Computed values

* ordered In0.25Al0.75N in I-42m: r2SCAN meta-GGA mass density 4.53 g cm⁻³, energy relative to the most stable decomposition products 54 meV per atom, cohesive energy E_c 5.24 eV/atom
* AgMg3Te4 in P-43m: r2SCAN meta-GGA mass density 4.30 g cm⁻³, energy relative to the most stable decomposition products 104 meV per atom, cohesive energy E_c 2.85 eV/atom, density of states at the Fermi energy 1.00 per eV per atom
* PbSnSb2Te2 in P3m1: r²SCAN+rVV10 mass density 6.98 g cm⁻³, energy relative to the most stable decomposition products 36 meV per atom, cohesive energy E_c 3.06 eV/atom
* BeGeAs2 in I-42d: r2SCAN meta-GGA mass density 4.86 g cm⁻³, energy relative to the most stable decomposition products -66 meV per atom, cohesive energy E_c 3.60 eV/atom
* PbV2O7 in Pa-3: r2SCAN meta-GGA mass density 3.88 g cm⁻³, energy relative to the most stable decomposition products 77 meV per atom, cohesive energy E_c 5.20 eV/atom
* Rb2Si4O9 in P63/m: r2SCAN meta-GGA mass density 3.77 g cm⁻³, energy relative to the most stable decomposition products 7 meV per atom, cohesive energy E_c 5.88 eV/atom; vs measured: Rb2Si4O9 (amorphous): density = 2.862 g/cm³
* ZnAlPS in Pca21: r2SCAN meta-GGA mass density 3.22 g cm⁻³, energy relative to the most stable decomposition products 6 meV per atom, cohesive energy E_c 3.72 eV/atom
* ordered Rb0.5K0.5Si in P-42c: r2SCAN meta-GGA mass density 2.26 g cm⁻³, energy relative to the most stable decomposition products 1 meV per atom, cohesive energy E_c 2.87 eV/atom
* TlNdS2 in R-3m: r²SCAN+rVV10 mass density 6.20 g cm⁻³, energy relative to the most stable decomposition products -9 meV per atom
* Ta3B4 in Immm: r2SCAN meta-GGA mass density 13.49 g cm⁻³, energy relative to the most stable decomposition products 0 meV per atom, cohesive energy E_c 7.77 eV/atom, density of states at the Fermi energy 0.24 per eV per atom; vs measured: density = 13.6 g/cm³ (δ, orthorhombic, theoretical density)
* cesium stannate (Cs2SnO3) in Cmcm: r2SCAN meta-GGA mass density 5.60 g cm⁻³, energy relative to the most stable decomposition products -51 meV per atom, cohesive energy E_c 3.94 eV/atom
* HgSn3SbAs in P21/m: r²SCAN+rVV10 mass density 7.90 g cm⁻³, energy relative to the most stable decomposition products 69 meV per atom, cohesive energy E_c 2.80 eV/atom, density of states at the Fermi energy 0.40 per eV per atom